Simulation summary

Compound & Symmetry & System & Method & Remark & Result & experimental value \\
\hline
orthorhombic Mo$_2$C & Pbcn & - & PBEsol on rescaled r2SCAN geometries & - & energy of formation -0.20 eV per atom & formation enthalpy -52.3 kJ/mol (orthorhombic, 298 K) \\
gas-phase dissociative ionization e⁻ + GaCl2(NMe2) → GaCl2 + NMe2⁺ + 2 e⁻ & - & - & ωB97M-V//ωB97X-D3(BJ) & not checked against measurements; a ground state's spin is unsure; the ion is taken intact, though it has a lower isomer & thermochemical threshold energy at 0 K 11.95 eV & - \\
methylated amorphous SiO2 (a model of SiOCH), with 2.8 Si-CH3 and 1.4 OH per nm² & - & reaction O-H* + SiMe3(NHSiMe3) → O-SiMe3* + SiMe3(NH2) (SiMe3(NHSiMe3) = hexamethyldisilazane), 1.45 nm² cell, gas at 10 Pa & transition-state theory on HSE06-D3(BJ)//r2SCAN+rVV10 & r2SCAN+rVV10 missed its lab check on sticking probabilities; one patch of a glass that a learned potential made; the slab may have a lower form & Arrhenius activation energy of the reaction from the adsorbed state (250 °C) 0.88 eV; log10 of the rate constant of the reaction from the adsorbed state in s⁻¹ (250 °C) 3.1; log10 of the reverse rate constant in s⁻¹ (250 °C) -0.5; log10 of the reaction probability per collision (250 °C) -5.7 & - \\
Rh(111) with Al on 1/4 of the lattice sites of the first layer & - & - & GGA-PBEsol & the added element's arrangement is assumed & d-band centre of top-layer Rh relative to the Fermi level -1.73 eV & - \\
IrCl(CO)$_3$ + SiCl$_2$ → Ir(SiCl$_3$)(CO)$_3$ (insertion, gas phase) & - & - & collision theory for hard spheres 5 Å across & not checked against measurements; no saddle was found, and the real rate may be far lower; may be far slower at low pressure & log10 of an upper bound on the rate constant in cm³ molecule⁻¹ s⁻¹ (100 °C, high-pressure limit) -9.6; log10 of an upper bound on the rate constant in cm³ molecule⁻¹ s⁻¹ (200 °C, high-pressure limit) -9.5; log10 of an upper bound on the rate constant in cm³ molecule⁻¹ s⁻¹ (300 °C, high-pressure limit) -9.5; log10 of an upper bound on the rate constant in cm³ molecule⁻¹ s⁻¹ (400 °C, high-pressure limit) -9.5 & - \\
Al_Ir at the Σ5 (310)[001] STGB of CsCl-type IrAl & - & antisite areal density 1/0.85 nm⁻² & RPBE & not checked against measurements & segregation energy from a substitutional site in bulk IrAl (negative if bound) (most stable site) -1.59 eV & - \\
Si-Si scission by F⁻(aq) (Si model cluster: SiF$_3$-SiH$_3$) & - & 1 M etchant, 3 more waters treated explicitly, associative channel & ωB97M-V/C-PCM//B3LYP-D4 & this method missed its lab check & Gibbs energy barrier at 25 °C (largest rise from the reactants or any minimum reached first) 72.2 kJ/mol; log10 of the Eyring rate per bond in s⁻¹ (25 °C, 1 mol/L of etchant) 0.1 & - \\
aminated monoclinic HfO2(001), with 3.8 bridging NH2 and 3.8 bridging OH per nm² & - & band of the bend of OH bonded to two Hf (the lower in wavenumber of 2 such; 4 modes per cell), cell area 1.1 nm² & GGA-PBEsol & not checked against measurements & infrared intensity (per cell, field normal to the surface) 52 km/mol & - \\
gaseous CuCp(CNMe) & - & name: (cyclopentadienyl)(methyl isocyanide)copper & ωB97X-D3(BJ) & - & shortest Cu-C distance (center to ligand) 1.833 Å; longest Cu-C distance (center to ligand) 2.217 Å; C-Cu-Cp angle 180 degrees & - \\
monoclinic ZrHfO$_4$ & Pc & La replacing Zr ($\mathrm{La_{Zr}}$), polar orthorhombic phase, Hf and Zr in alternate (001) planes, charge +1, spin 1, about C1 symmetry, nucleus: O with 1 O at 2.08 Å, 2 Hf at 2.20 to 2.31 Å and 2 Zr at 2.22 to 2.27 Å, 6.4 Å from the atom with the most spin & DD-PBE0 on HSE06 geometries & a lower, rearranged state exists; the defect's images may have set the spin's place & isotropic ¹⁷O hyperfine coupling a -33.3 MHz; axial ¹⁷O hyperfine coupling b (A∥ = a + 2b) -31.9 MHz; quadrupole coupling eQVzz/h of ¹⁷O -6.26 MHz; net spin on the atom (in its Voronoi cell) 0.391 electrons & - \\
the gas-phase reaction MoO2Br2 + Si(CH3)(OSiH3)3 → MoO2(CH3)Br + SiBr(OSiH3)3 & - & second reactant: a molecular model of a methyl; surface modeled: a low-k organosilicate & ωB97X-D3(BJ) & - & Mo-Br distance (reacting bond in the first reactant) 2.38 Å; Mo-Br Mayer bond order (reacting bond in the first reactant) 1.03; Hirshfeld charge on the Mo in the first reactant 0.83 e; Si-C distance (reacting bond in the second reactant) 1.84 Å; Si-C Mayer bond order (reacting bond in the second reactant) 1.22; Hirshfeld charge on the Si at the reaction site in the second reactant 0.57 e & - \\
an adlayer of iPr-amd on Si-terminated CoSi2(111) & - & 1.49 nm² cell, iPr-amd: N,N'-diisopropylacetamidinate & r2SCAN+rVV10//rev-vdW-DF2 & not checked against measurements & mean formation energy per adsorbate (0.7 per nm², against CH4(g), NH3(g) and H2(g)) 5.83 eV; mean formation energy per adsorbate (1.3 per nm², against CH4(g), NH3(g) and H2(g)) 5.99 eV; mean formation energy per adsorbate (2.0 per nm², against CH4(g), NH3(g) and H2(g)) 6.51 eV; mean formation energy per adsorbate (2.7 per nm², against CH4(g), NH3(g) and H2(g)) 7.23 eV & - \\
TiN(100) (clean surface) & - & reaction [CHO2]* + MoCl5 → Cl* + [CHO2]MoCl4* at a full inhibitor layer of HCOOH (bound by HCOOH → CHO2* + ½ H2; 5.6 per nm²), 1.78 nm² supercell & rev-vdW-DF2//r2SCAN+rVV10 & not checked against measurements; from a constrained structure, not a true saddle; the adsorbed precursor is ionized, so this holds only at about one per cell & activation barrier (from the adsorbed state) 1.16 eV & - \\
cubic PbTe & Fm$\bar{3}$m & (100) face, 16.3 Å thick slab, relaxed (1×1) surface cell, cleaved between planes 3.27 Å apart, both surfaces terminated by Pb and Te & r²SCAN & may be a surface state & depth of the highest filled level below the vacuum level 4.76 eV & - \\
hydrogen interstitial (H_i) in amorphous Ga-Zn oxide with Ga:Zn = 2:1 & - & structure 6, 168 atoms per cell, E$_F$ = E$_C$, μ = ½E(H$_2$) & HSE06 (relaxed in HSE06) & a learned potential made the glass; the activation energy is too high, to judge by measurements; the highest saddle's energy is only estimated & lowest formation energy plus long-range migration barrier (charge +1) 1.18 eV & - \\
splitting of a free BF$_3$(OH$_2$) molecule into neutral BF$_2$(OH$_2$) and F fragments & - & - & PBE0-D3(BJ)//ωB97X-D3(BJ) & not checked against measurements & bond dissociation energy at 0 K 7.16 eV & - \\